| crystal | space group | theory | result |
|---|---|---|---|
| In2ZnSiO6 | P-6m2, no. 187 | MACE-MPA-0 (machine-learned potential) | G_Hill 31.19 GPa; VRH-averaged elastic modulus E 83.42 GPa; stiffness matrix element C11 194.9 GPa; stiffness matrix element C12 150.6 GPa; stiffness matrix element C13 60.01 GPa; stiffness matrix element C33 60.58 GPa |
| B4N3P | P-6m2, no. 187 | HSE06@PBE | computed E_gap 0.38 eV |